Computed values

| crystal | symmetry | system | method | remark | result |
|---|---|---|---|---|---|
| amorphous In-Ga mixed oxide with a molar In-to-Ga ratio of 1:2 | - | Ga atom (bonded to 5 O; 3.70 Å from the defect) at an O vacancy (charge 0; the missing O was bonded to 2 In and 2 Ga; nearest metals Ga at 1.5 Å, In at 1.9 Å, In at 2.3 Å, Ga at 2.5 Å and Ga at 3.4 Å) | HSE06 on r2SCAN geometries | such values missed their lab check; a learned potential made the glass; the sign means little, as η is near 1 | ⁷¹Ga NMR quadrupolar coupling parameter C_Q 9.7 MHz |
| bare W(110) | - | Mo atom (bonded to 2 O and 2 Cl, and to 2 W of the surface) of intact adsorbed MoO2Cl2, coverage 0.88 per nm² | r2SCAN ΔSCF on r2SCAN+rVV10 geometries | not checked against measurements; partly dissociated, with a bond stretched by over 18%; at best metastable, as a reacted form is lower; less sure for a transition metal in a compound | Mo 3d5/2 core-level shift relative to Mo bonded to 2 O and 2 Cl in gas-phase MoO2Cl2 after adding the work function of the adsorbate-free surface -6.52 eV; initial-state component of the Mo 3d5/2 chemical shift with respect to molybdenum bonded to 2 oxygen and 2 chlorine atoms in gaseous MoO2Cl2, after adding the work function of the surface before adsorption -2.36 eV; final-state (screening) part of the Mo 3d5/2 shift (relative to Mo bonded to 2 O and 2 Cl in gaseous MoO2Cl2, after adding the adsorbate-free surface's work function) -4.16 eV |
| clean RuAl(110) slab | - | C atom (bonded to H, C and N, and to Ru of the surface; one of 2 alike) of intact adsorbed pyrrole, surface coverage 1.00 nm⁻² | r2SCAN ΔSCF on r2SCAN+rVV10 geometries | not checked against measurements | core-level C 1s binding-energy shift (relative to C bonded to H, N and C in gaseous pyrrole, after adding the adsorbate-free surface's work function) -1.11 eV; initial-state part of the C 1s shift (relative to C bonded to H, N and C in gaseous pyrrole, after adding the adsorbate-free surface's work function) 1.81 eV; final-state (screening) part of the C 1s shift (relative to C bonded to H, N and C in gaseous pyrrole, after adding the adsorbate-free surface's work function) -2.92 eV |
| niobium metal | Im-3m | unsupported (110) film with a thickness of 3.05 nm, made, 13 monolayers | RPBE on rescaled r2SCAN geometries | this method missed its lab check on elements' work functions | work function 4.36 eV |